First-principles data

compound; case; theory; remark; result
reaction IrF2* + H* → IrF* + HF* on Ir(211) precovered with 3.7 N per nm²; cell cross-section 1.09 nm^2; rev-vdW-DF2; this method missed its lab check on clean surfaces' barriers; "reverse E_a relative to isolated adsorbed products 0.54 eV; transition-state destabilisation relative to the clean surface, both energies referenced to the gas (positive = less stable) 0.17 eV"
the reaction RuO3* → RuO2* + O* on Ru(0001) precovered with 15.7 Si per nm²; 1.02 nm² cell; RPBE//rev-vdW-DF2; "the barrier may be far too high, as the path may not begin at the reactant's lowest pose; the layer is metastable; only an estimate, as no saddle converged"; "reverse E_a relative to isolated adsorbed products 1.30 eV; E_TS relative to the gas-phase reactant -4.22 eV; transition-state destabilisation relative to the clean surface, both energies referenced to the gas (positive = less stable) -1.13 eV"
H2O(ad) → OH(ad) + H(ad) on Al/Ni-terminated NiAl(110) precovered with 10.7 × 10¹⁴ O atoms/cm²; cell cross-section 0.94 nm^2; r2SCAN+rVV10//rev-vdW-DF2; "the same calculation in rev-vdW-DF2 missed its lab check on clean surfaces' barriers; the surface itself rearranges; an adsorbed state may be short-lived; the barrier may be too high, as the path starts above the reactants' lowest state"; reverse E_a relative to isolated adsorbed products 1.45 eV
reaction H2* → 2 H* on Mo(110) precovered with 1.1 PhEt per nm²; 1.75 nm² cell, PhEt: ethylbenzene; RPBE//rev-vdW-DF2; -; "reverse E_a relative to isolated adsorbed products 1.06 eV; E_TS relative to the gas-phase reactant -0.11 eV"
elementary step SiH3I* → SiH3* + I* on the Si termination of C54-TiSi2(111) at 15.4 nm⁻² Si precoverage; cell cross-section 1.36 nm^2; optB88-vdW//rev-vdW-DF2; "the same calculation in rev-vdW-DF2 missed its lab check on clean surfaces' barriers; the surface itself rearranges; the layer rearranges into a lower form than its reference; the layer is metastable"; reverse E_a relative to isolated adsorbed products 2.18 eV
the reaction HN(CH3)2* → N(CH3)2* + H* on Si-terminated tetragonal MoSi2(112) precovered with 14.5 Si per nm²; 1.24 nm² cell; rev-vdW-DF2; "this method missed its lab check on clean surfaces' barriers; the layer is metastable"; "reverse E_a relative to isolated adsorbed products 1.30 eV; E_TS relative to the gas-phase reactant -0.62 eV; transition-state destabilisation relative to the clean surface, both energies referenced to the gas (positive = less stable) -0.19 eV"
reaction Sc(CH3NC(CH3)NCH2)* → Sc* + CH3NC(CH3)NCH2* on Al/Sc-terminated Al3Sc(111) precovered with 12.1 N per nm²; cell cross-section 1.16 nm^2; rev-vdW-DF2; "this method missed its lab check on clean surfaces' barriers; the surface itself rearranges; the layer rearranges into a higher form than its reference, and a lower one may exist; the layer has a lower arrangement that the search missed; counts from the reactant's rearranged layer; the top may be too high, as its layer is in a higher form than the reactant's; may include a further rebuilding of the surface; only an estimate, as no saddle converged"; reverse E_a relative to isolated adsorbed products 1.89 eV
reaction Si3H8* → SiH3SiHSiH3* + H* on Si-terminated CoSi2(111) precovered with 6.3 CH2CHCH2 per nm²; cell cross-section 1.12 nm^2; RPBE//rev-vdW-DF2; "the surface itself rearranges; an adsorbed state may be short-lived; the search may have missed a lower arrangement of the layer; the barrier may be too low, as DFT didn't follow the whole path"; reverse E_a relative to isolated adsorbed products 1.40 eV
reaction SiH2I2* → SiH2I* + I* on Si-terminated PtSi(011) (axes b < a < c) precovered with 3.8 CH2CHCH2 per nm²; cell cross-section 1.58 nm^2; RPBE//rev-vdW-DF2; the barrier may be too high, as the path starts above the reactants' lowest state; "reverse E_a relative to isolated adsorbed products 1.88 eV; E_TS relative to the gas-phase reactant 1.72 eV"
SiH2Cl2(ad) → SiHCl2(ad) + H(ad) on Co/Si-terminated CoSi(100) precovered with 8.5 × 10¹⁴ Cl atoms/cm²; cell cross-section 1.17 nm^2; optB88-vdW//rev-vdW-DF2; "the same calculation in rev-vdW-DF2 missed its lab check on clean surfaces' barriers; the surface itself rearranges; the layer rearranges into a higher form than its reference, and a lower one may exist; the products may have a lower form, or attract; getting through the layer probably has a higher barrier; the top lies below the separated reactants or products"; reverse E_a relative to isolated adsorbed products -0.22 eV
surface reaction CH3CHCH2_ads → CH2CHCH2_ads + H_ads on Rh(111) with 4.0 × 10¹⁴ cm⁻² of preadsorbed CH3C; cell cross-section 1.01 nm^2; RPBE//rev-vdW-DF2; -; "reverse E_a relative to isolated adsorbed products 0.78 eV; transition-state destabilisation relative to the clean surface, both energies referenced to the gas (positive = less stable) 0.49 eV"
the reaction Al(acac)(CH3)* → Al(acac)* + CH3* on Al-terminated θ-CuAl2(001) precovered with 10.9 O per nm²; 1.46 nm² cell, acac: acetylacetonate; r2SCAN+rVV10//rev-vdW-DF2; "the same calculation in rev-vdW-DF2 missed its lab check on clean surfaces' barriers; the surface itself rearranges; the layer rearranges into a lower form than its reference; an adsorbed state may be short-lived; the layer has a lower arrangement that the search missed; the barrier may be too high, as the path starts above the reactants' lowest state; counts from the reactant's rearranged layer; the top may be too high, as its layer is in a higher form than the reactant's; may include a further rebuilding of the surface; the path may rise further; only an estimate, as no saddle converged"; reverse E_a relative to isolated adsorbed products 1.93 eV
the reaction RuF4* → RuF3* + F* on Al-terminated RuAl(100) precovered with 7.4 C per nm²; 1.07 nm² cell; r2SCAN+rVV10//rev-vdW-DF2; "the same calculation in rev-vdW-DF2 missed its lab check on clean surfaces' barriers; the surface itself rearranges; the layer rearranges into a lower form than its reference; the layer has a lower arrangement that the search missed; the search may have missed a lower arrangement of the layer; further bonds break past the saddle"; reverse E_a relative to isolated adsorbed products 0.54 eV